Calculated properties

* rhombohedral ordered K0.2Na0.8Br [R-3m, #166]: DFT-r2SCAN formation energy -1.9 eV per atom
* trigonal In4NSb3 [P3m1, #156]: mBEEF formation energy 0.1 eV per atom
* rhombohedral Sc2InAlN4 (scandium indium aluminum nitride) [R-3m, #166]: DFT (LDA) formation energy -1.5 eV per atom
* orthorhombic Sc3Ir3Rh3AlGa2 [Imm2, #44]: MACE-MPA-0 (machine-learned potential) formation energy -0.9 eV per atom
* triclinic copper niobate [P-1, #2]: MACE-MPA-0 (machine-learned potential) (remark: not the ground state) formation energy -2.2 eV per atom
* monoclinic BaSrCa2S8 (barium strontium calcium sulfide) [P2, #3]: DFT-HSE06 formation energy -1.5 eV per atom
* cubic Ti-W-Ni-Al compound TiWNiAl [F-43m, #216]: SCAN formation energy -0.1 eV per atom
* orthorhombic ordered Nb0.5Ta0.5Al [Cmmm, #65]: rev-vdW-DF2 (remark: doubtful: it includes the strain energy of another functional's geometry) formation energy -0.2 eV per atom